Relaxed structures from a DFT study of In on P's site at the P core of the 90° Shockley partial in InP (F-43m)

They can include metastable forms and reference structures, such as a clean host or a free molecule. Learned potentials proposed many of the starting structures, and made any amorphous part.

The defect in the dipole's cell (In289P287, charge +2, net moment 2 μB), relaxed in r2SCAN:
576
Lattice="20.4103 -20.5032 0.021 22.9027 20.5032 -0.0398 0 0 16.707" pbc="T T T"
In 23.621 -16.653 0.016
P 11.414 -10.709 0.019
P 28.317 -7.239 -0.002
In 8.963 -6.386 0.014
In 23.539 -6.404 -0.002
In 30.715 -6.391 0.019
P 37.745 -3.947 0.021
P 8.874 -3.818 0.016
P 23.669 -3.845 -0.005
P 30.808 -3.824 0.013
In 3.985 -2.985 0.01
In 26.07 -2.958 -0.005
In 1.143 0.427 0.009
P 36.873 2.91 -0.001
In 39.29 3.836 -0.022
In 17.364 3.893 -0.014
In 24.478 3.862 -0.017
P 31.877 6.3 0.016
P 17.429 6.433 -0.005
P 24.593 6.416 -0.012
In 34.295 7.204 -0.013
In 19.829 7.274 -0.013
In 27.016 7.263 -0.008
P 19.847 9.822 -0.004
P 27.057 9.824 -0.011
In 15.051 10.639 0.02
In 22.245 10.688 -0.015
In 29.48 10.668 -0.001
P 22.2 13.244 -0.018
P 29.455 13.236 -0.017
In 17.429 14.016 -0.004
In 24.603 14.1 -0.023
P 24.48 16.656 -0.036
In 19.689 17.484 -0.014
P 3.573 -0.445 0.076
In 8.26 0.434 0.054
In 14.621 0.632 0.141
In 31.841 3.701 0.05
P 15.031 13.189 0.08
In 33.21 -3.029 0.296
P 34.079 -0.627 1.105
In 11.927 0.634 1.627
P 12.741 -3.761 1.94
P 36.158 -0.663 1.867
In 12.668 -6.349 2.032
P 30.037 -0.476 2.007
In 25.284 0.458 2.036
P 11.412 3.09 2.025
In 6.753 3.909 2.04
In 9.057 7.306 2.028
P 17.639 -17.515 2.096
In 20.047 -16.651 2.102
P 19.92 -14.098 2.096
P 27.085 -14.052 2.07
In 15.027 -13.29 2.101
In 22.323 -13.241 2.094
P 15.037 -10.709 2.094
P 22.291 -10.685 2.088
P 29.452 -10.66 2.074
In 31.859 -9.877 2.081
In 10.214 -9.799 2.11
In 17.462 -9.846 2.095
In 24.687 -9.815 2.088
P 17.515 -7.275 2.097
P 24.725 -7.261 2.082
P 31.854 -7.342 2.084
P 10.23 -7.207 2.101
In 19.941 -6.423 2.09
In 27.124 -6.406 2.082
P 20.081 -3.86 2.094
P 27.228 -3.851 2.071
P 5.245 -3.823 2.107
In 36.574 -3.186 2.139
In 15.248 -2.982 2.053
In 22.504 -2.98 2.083
In 29.623 -3.013 2.095
In 7.661 -2.927 2.139
P 15.814 -0.462 2.107
P 22.862 -0.434 2.074
In 4.821 0.433 2.135
In 18.22 0.431 2.07
In 40.931 0.449 2.08
P 4.402 2.975 2.076
P 18.482 2.977 2.072
P 25.674 2.997 2.072
In 35.545 3.695 2.087
In 28.133 3.844 2.085
In 20.887 3.852 2.071
In 13.78 3.98 2.073
P 35.506 6.294 2.07
P 20.998 6.405 2.076
P 28.227 6.404 2.083
P 13.835 6.502 2.077
In 30.676 7.206 2.108
In 16.248 7.274 2.084
In 23.403 7.279 2.075
P 16.254 9.814 2.101
P 23.442 9.836 2.075
P 30.706 9.793 2.085
In 18.652 10.656 2.087
In 25.853 10.695 2.074
P 18.613 13.203 2.094
P 25.826 13.257 2.068
In 20.999 14.078 2.078
In 28.242 14.116 2.073
P 20.882 16.631 2.071
In 23.265 17.506 2.058
P 22.917 20.055 2.071
In 34.24 -6.539 2.215
P 33.018 2.885 2.223
P 7.29 -0.379 2.252
P 34.201 -4.008 2.392
In 32.341 0.434 2.681
P 12.348 -0.466 3.902
In 28.815 0.426 4.043
In 37.189 0.427 4.048
In 11.62 -2.945 4.093
P 26.417 -0.432 4.132
P 39.649 -0.445 4.089
P 14.919 2.993 4.126
In 39.307 3.835 4.139
In 10.238 3.978 4.138
P 10.253 6.508 4.12
P 24.475 16.646 4.149
In 19.687 17.517 4.146
P 21.245 -17.523 4.19
In 23.639 -16.659 4.191
P 16.285 -14.111 4.183
P 23.514 -14.106 4.183
In 18.704 -13.254 4.182
In 25.901 -13.241 4.176
P 11.421 -10.699 4.193
P 18.682 -10.693 4.178
P 25.858 -10.692 4.174
In 28.25 -9.857 4.168
In 13.835 -9.798 4.173
In 21.094 -9.837 4.176
P 21.143 -7.277 4.172
P 28.252 -7.318 4.171
P 13.863 -7.21 4.153
In 30.664 -6.58 4.179
In 16.309 -6.391 4.179
In 23.547 -6.404 4.169
In 9.032 -6.272 4.192
P 30.645 -4.06 4.158
P 37.761 -3.935 4.23
P 16.417 -3.817 4.183
P 23.682 -3.848 4.164
P 9.063 -3.658 4.2
In 3.971 -2.994 4.19
In 18.885 -2.99 4.174
In 26.087 -2.978 4.158
P 3.61 -0.445 4.198
P 19.278 -0.445 4.206
In 1.197 0.435 4.177
In 14.71 0.437 4.207
In 21.713 0.44 4.173
P 29.338 2.949 4.18
P 22.051 2.985 4.162
P 36.871 2.962 4.154
P 7.87 3.105 4.152
In 17.315 3.846 4.156
In 24.475 3.867 4.154
P 31.874 6.347 4.232
P 17.41 6.394 4.167
P 24.6 6.426 4.162
In 34.309 7.216 4.162
In 12.647 7.318 4.165
In 19.81 7.251 4.164
In 27.022 7.289 4.164
P 12.644 9.849 4.168
P 19.841 9.802 4.17
P 27.077 9.854 4.162
In 15.061 10.614 4.199
In 22.237 10.675 4.166
In 29.505 10.712 4.163
P 15.051 13.148 4.247
P 22.2 13.23 4.163
P 29.514 13.297 4.155
In 17.427 14.021 4.193
In 24.6 14.091 4.158
In 31.837 3.772 4.309
In 8.355 0.593 4.397
In 32.937 -3.123 4.458
P 32.237 -0.641 5.129
In 10.851 0.623 5.637
P 30.16 -0.626 5.957
P 36.165 -0.508 6.145
P 20.096 -3.857 6.249
In 29.584 -3.118 6.232
P 22.894 -0.437 6.244
In 40.876 0.432 6.176
In 25.307 0.465 6.231
P 25.662 3.006 6.244
P 11.425 3.061 6.179
In 20.875 3.847 6.248
In 13.796 3.907 6.203
In 28.107 3.86 6.234
P 13.832 6.448 6.237
In 9.06 7.301 6.224
In 23.398 7.272 6.249
P 25.818 13.242 6.246
In 21.003 14.088 6.249
In 28.233 14.092 6.241
P 20.881 16.645 6.233
In 23.264 17.52 6.236
P 22.905 20.07 6.213
P 17.621 -17.524 6.271
In 20.035 -16.663 6.276
P 19.911 -14.107 6.274
P 27.086 -14.057 6.28
In 22.316 -13.251 6.272
In 15.077 -13.239 6.272
P 15.058 -10.671 6.258
P 22.282 -10.693 6.268
P 29.453 -10.662 6.26
In 31.856 -9.861 6.285
In 10.217 -9.792 6.28
In 17.482 -9.828 6.265
In 24.678 -9.825 6.259
P 17.53 -7.264 6.254
P 24.711 -7.272 6.261
P 31.853 -7.324 6.291
P 10.233 -7.201 6.278
In 34.249 -6.533 6.34
In 19.955 -6.416 6.258
In 27.11 -6.438 6.261
In 12.67 -6.34 6.263
P 5.225 -3.854 6.27
P 27.189 -3.887 6.26
P 12.735 -3.747 6.269
In 36.536 -3.052 6.27
In 15.231 -2.96 6.296
In 22.521 -2.98 6.253
In 7.629 -2.945 6.272
In 4.676 0.431 6.329
In 18.104 0.434 6.296
P 4.393 2.982 6.27
P 18.461 2.974 6.252
In 35.65 3.834 6.275
In 6.754 3.901 6.268
P 20.991 6.402 6.254
P 28.219 6.418 6.253
P 35.561 6.393 6.253
In 16.238 7.248 6.257
In 30.653 7.26 6.293
P 16.259 9.787 6.278
P 23.438 9.829 6.254
P 30.699 9.832 6.263
In 18.655 10.638 6.262
In 25.85 10.684 6.251
P 18.627 13.184 6.266
P 34.218 -3.993 6.44
P 7.058 -0.442 6.358
P 15.64 -0.409 6.398
P 33.225 2.935 6.395
In 33.872 0.463 6.772
P 10.711 -0.426 8.045
P 26.579 -0.421 8.246
In 29.068 0.446 8.179
In 37.384 0.394 8.187
In 28.275 -9.801 8.343
P 13.895 -7.252 8.329
In 16.333 -6.421 8.349
P 16.472 -3.859 8.343
P 37.739 -3.938 8.334
P 23.69 -3.838 8.345
In 18.919 -3.007 8.344
In 26.096 -2.952 8.343
In 11.294 -2.942 8.273
P 19.317 -0.466 8.331
P 39.778 -0.458 8.295
In 21.722 0.442 8.316
P 36.891 2.925 8.344
P 7.941 2.993 8.335
P 22.05 2.986 8.334
P 29.37 2.984 8.292
P 14.942 3.138 8.335
In 39.304 3.841 8.33
In 10.281 3.93 8.27
In 17.361 3.895 8.343
In 24.472 3.871 8.331
P 24.591 6.423 8.34
P 10.255 6.468 8.305
In 34.304 7.232 8.342
In 12.651 7.281 8.328
In 19.827 7.273 8.346
In 27.014 7.268 8.345
P 12.649 9.818 8.343
P 27.057 9.828 8.344
In 22.245 10.688 8.343
P 22.203 13.244 8.341
P 29.455 13.242 8.34
In 17.425 14.02 8.341
In 24.606 14.1 8.336
P 24.485 16.656 8.325
In 19.682 17.493 8.319
P 21.233 -17.524 8.368
In 23.623 -16.653 8.372
P 16.288 -14.103 8.364
P 23.516 -14.096 8.362
In 18.706 -13.247 8.364
In 25.893 -13.191 8.351
P 11.418 -10.686 8.374
P 18.68 -10.684 8.358
P 25.877 -10.644 8.35
In 13.844 -9.827 8.353
In 21.094 -9.829 8.357
P 21.141 -7.268 8.353
P 28.309 -7.249 8.351
In 8.965 -6.383 8.371
In 23.549 -6.399 8.351
In 30.709 -6.418 8.366
P 30.787 -3.856 8.356
P 8.875 -3.816 8.373
In 3.99 -2.986 8.368
P 3.576 -0.446 8.437
In 1.148 0.428 8.375
In 8.263 0.433 8.412
In 31.858 3.774 8.423
P 17.426 6.434 8.352
P 31.876 6.354 8.37
P 19.848 9.821 8.355
In 15.06 10.607 8.364
In 29.478 10.676 8.357
P 15.044 13.147 8.391
In 14.618 0.633 8.5
In 33.192 -3.083 8.571
P 33.959 -0.637 9.172
In 11.93 0.634 9.984
P 36.006 -0.641 10.097
P 12.742 -3.76 10.295
P 30.008 -0.447 10.335
In 25.313 0.455 10.317
P 27.086 -14.048 10.425
P 15.038 -10.707 10.447
P 22.293 -10.683 10.444
P 29.449 -10.654 10.43
In 31.852 -9.865 10.445
In 17.464 -9.844 10.448
In 24.689 -9.812 10.443
P 17.517 -7.273 10.45
P 24.729 -7.257 10.438
In 19.943 -6.421 10.442
In 27.125 -6.398 10.432
In 12.67 -6.348 10.389
P 20.087 -3.858 10.442
P 27.238 -3.844 10.431
In 36.587 -3.134 10.435
In 15.25 -2.981 10.407
In 22.512 -2.978 10.427
In 29.621 -2.968 10.412
P 22.881 -0.433 10.393
In 18.224 0.433 10.426
In 40.881 0.442 10.407
P 4.404 2.977 10.432
P 18.482 2.979 10.428
P 25.683 2.995 10.404
P 11.412 3.09 10.382
In 35.528 3.703 10.413
In 28.146 3.828 10.409
In 6.754 3.913 10.396
In 20.889 3.852 10.426
In 13.779 3.979 10.431
P 35.508 6.3 10.417
P 20.999 6.405 10.433
P 28.232 6.393 10.424
P 13.836 6.501 10.436
In 9.057 7.31 10.384
In 16.25 7.273 10.444
In 23.404 7.278 10.433
P 23.442 9.835 10.433
P 30.705 9.803 10.444
In 18.649 10.66 10.441
In 25.854 10.693 10.432
P 18.608 13.21 10.442
P 25.827 13.255 10.427
In 20.995 14.085 10.429
In 28.242 14.116 10.432
P 20.869 16.639 10.413
In 23.254 17.511 10.409
P 22.882 20.057 10.416
P 17.637 -17.516 10.451
In 20.046 -16.652 10.458
P 19.919 -14.099 10.452
In 15.029 -13.288 10.451
In 22.323 -13.24 10.45
In 10.215 -9.797 10.47
P 31.845 -7.322 10.453
P 10.231 -7.205 10.458
In 34.264 -6.624 10.523
P 5.246 -3.823 10.466
In 7.662 -2.927 10.497
P 15.818 -0.461 10.462
In 4.824 0.435 10.493
P 33.028 2.864 10.533
In 30.673 7.219 10.471
P 16.254 9.813 10.461
P 34.259 -4.085 10.618
P 7.291 -0.379 10.609
In 32.398 0.36 10.917
P 12.352 -0.467 12.259
In 11.621 -2.946 12.449
P 26.347 -0.428 12.449
P 39.59 -0.445 12.417
In 28.731 0.443 12.373
In 37.098 0.417 12.363
P 21.247 -17.52 12.544
In 23.641 -16.652 12.545
P 16.274 -14.124 12.535
P 23.521 -14.098 12.537
In 18.694 -13.262 12.537
In 25.908 -13.225 12.531
P 11.421 -10.713 12.549
P 18.677 -10.7 12.532
P 25.875 -10.671 12.529
In 13.833 -9.806 12.528
In 21.09 -9.841 12.531
In 28.268 -9.819 12.522
P 21.139 -7.281 12.526
P 28.277 -7.268 12.529
P 13.862 -7.216 12.507
In 30.681 -6.481 12.54
In 16.308 -6.394 12.532
In 23.543 -6.405 12.523
In 9.032 -6.274 12.549
P 23.676 -3.851 12.515
P 30.673 -3.904 12.545
P 16.419 -3.82 12.535
In 3.963 -2.992 12.543
In 18.888 -2.991 12.523
In 26.078 -2.973 12.513
P 3.597 -0.444 12.547
In 1.181 0.435 12.518
In 21.74 0.433 12.51
P 14.923 2.991 12.481
P 22.06 2.98 12.51
P 29.327 2.951 12.517
P 36.842 2.953 12.486
P 7.872 3.108 12.507
In 17.318 3.848 12.514
In 39.288 3.82 12.488
In 24.487 3.852 12.499
In 10.239 3.982 12.493
P 17.411 6.397 12.528
P 24.607 6.413 12.512
P 10.254 6.514 12.475
In 34.305 7.197 12.517
In 12.648 7.325 12.521
In 19.812 7.253 12.52
In 27.03 7.273 12.513
P 19.839 9.805 12.524
P 27.08 9.841 12.514
P 12.645 9.86 12.524
In 22.236 10.677 12.52
In 29.505 10.708 12.525
P 22.194 13.233 12.515
P 29.514 13.294 12.513
In 17.42 14.04 12.533
In 24.596 14.092 12.511
P 24.465 16.648 12.5
In 19.672 17.523 12.488
P 37.736 -3.911 12.552
P 9.065 -3.66 12.556
P 19.296 -0.448 12.552
In 14.715 0.435 12.563
In 31.841 3.731 12.625
P 31.874 6.319 12.577
In 15.063 10.62 12.561
P 15.046 13.16 12.607
In 33.101 -3.389 12.712
In 8.357 0.596 12.752
In 32.173 -0.44 13.629
In 10.853 0.626 13.99
P 29.795 -0.514 14.46
In 40.85 0.426 14.507
P 11.428 3.063 14.532
P 17.606 -17.529 14.621
In 20.024 -16.669 14.627
P 19.906 -14.112 14.627
P 27.091 -14.047 14.632
In 15.051 -13.271 14.625
In 22.312 -13.254 14.625
P 15.046 -10.697 14.612
P 22.282 -10.696 14.621
P 29.459 -10.643 14.613
In 10.216 -9.804 14.634
In 17.47 -9.842 14.618
In 24.677 -9.824 14.614
In 31.858 -9.828 14.632
P 17.523 -7.276 14.607
P 24.708 -7.273 14.615
P 31.861 -7.28 14.64
P 10.233 -7.211 14.632
In 19.947 -6.423 14.611
In 27.104 -6.429 14.624
In 12.669 -6.345 14.617
P 5.221 -3.855 14.621
P 20.088 -3.863 14.602
P 27.178 -3.884 14.617
P 12.737 -3.751 14.623
In 15.234 -2.963 14.649
In 22.512 -2.986 14.604
In 36.604 -3.036 14.649
In 7.626 -2.944 14.624
P 36.299 -0.502 14.582
P 22.888 -0.443 14.6
In 18.121 0.429 14.646
In 25.301 0.459 14.59
P 4.396 2.986 14.622
P 18.468 2.971 14.604
P 25.664 2.998 14.599
In 20.884 3.841 14.599
In 28.111 3.849 14.589
In 35.589 3.752 14.616
In 6.755 3.909 14.621
In 13.799 3.909 14.555
P 35.537 6.332 14.607
P 13.835 6.45 14.588
P 20.996 6.397 14.606
P 28.222 6.408 14.608
In 30.663 7.231 14.647
In 9.064 7.316 14.576
In 16.238 7.26 14.615
In 23.404 7.264 14.6
P 16.254 9.803 14.644
P 23.439 9.823 14.604
P 30.702 9.81 14.618
In 18.652 10.648 14.612
In 25.851 10.677 14.602
P 18.615 13.196 14.612
P 25.816 13.237 14.596
In 20.995 14.093 14.599
In 28.23 14.091 14.594
P 20.863 16.65 14.582
In 23.25 17.522 14.584
P 22.888 20.072 14.553
In 34.267 -6.515 14.716
In 29.546 -3.025 14.656
P 7.054 -0.441 14.707
In 4.672 0.433 14.675
P 33.171 2.775 14.72
P 34.257 -3.94 14.844
P 15.653 -0.413 14.75
In 34.023 0.28 15.431
P 10.709 -0.427 16.395
In 11.293 -2.943 16.624
In 37.48 0.399 16.629
In 28.921 0.471 16.637
In 10.282 3.934 16.621
P 21.23 -17.525 16.717
P 16.28 -14.11 16.718
P 23.518 -14.096 16.714
In 18.7 -13.252 16.716
In 25.894 -13.188 16.705
P 18.674 -10.69 16.711
P 25.881 -10.641 16.704
In 13.838 -9.839 16.705
In 21.088 -9.834 16.709
In 28.28 -9.792 16.7
P 13.891 -7.263 16.682
P 21.132 -7.273 16.706
In 16.329 -6.427 16.702
P 16.47 -3.864 16.698
In 18.917 -3.01 16.699
P 19.324 -0.47 16.689
P 39.853 -0.463 16.676
P 26.48 -0.42 16.671
In 21.731 0.437 16.68
P 7.943 2.995 16.685
P 22.054 2.982 16.69
P 29.33 2.988 16.684
P 14.945 3.136 16.686
P 10.257 6.472 16.655
In 12.653 7.286 16.673
P 12.651 9.824 16.682
